Computed values

Crystal & Symmetry & System & Theory & Remark & Result & experiment \\
\hline
CrVO4-type PVO4 & Cmcm & - & PBE+U & - & net magnetic moment μ 0.0 μB per atom & - \\
K₈SeS₃ & Pm3̄m & - & DFT-PBE & - & arithmetic mean of the Voigt and Reuss shear moduli 9.32 GPa; isotropic Young's modulus in the Voigt–Reuss–Hill (VRH) scheme 23.78 GPa; elastic constant C11 32.81 GPa; elastic constant C12 10.14 GPa; elastic constant C44 8.17 GPa & - \\
moncheite (platinum ditelluride) & - & - & PET-OMAD-S (machine-learned potential) & doubtful: it includes the strain energy of another functional's geometry & formation energy from the elements -0.4 eV/atom & formation enthalpy = -14 kcal/mol (298 K) \\
CrHfN₂ & P3̄m1 & - & DFT-PBE & - & crystal density 10.03 g/cm^3; average nearest-neighbor distance ⟨d_NN⟩ 2.176 Å; lattice constant a 3.054 Å; c 5.300 Å; mean Cr-site bond distance (CN = 6) 2.145 Å & - \\
GeBi₂Te₄ & - & free-standing 2D crystal, strained -1% along both in-plane axes & DFT-r2SCAN & doubtful & ionization potential (IP) 5.2 eV & - \\
L11 CuNi & - & pressure: 4 GPa & DFT-PBEsol & - & lattice constant a 2.455 Å; c 12.11 Å; crystal density 9.633 g/cm^3; average nearest-neighbor distance ⟨d_NN⟩ 2.455 Å; shortest Cu–X distance (X in the first shell) 2.455 Å; distance from copper to the furthest atom in its first coordination sphere 2.467 Å & - \\
Al₃PAsSb & P3m1 & -3% equibiaxial strain in (0001) & DFT (LDA) & - & calculated electronic band gap 0.0 eV & - \\
W₂PbCaO₈ & I4̄ & pressure: 15 GPa & DFT-r2SCAN & - & lattice constant a 5.176 Å; c 10.96 Å; crystal density 8.405 g/cm^3; average nearest-neighbor distance ⟨d_NN⟩ 1.883 Å; mean Pb-site bond distance (CN = 8) 2.449 Å & - \\